Calculated properties

With DFT (LDA), we obtain for In2Al2As3Sb (Amm2) a bulk modulus of 62 GPa.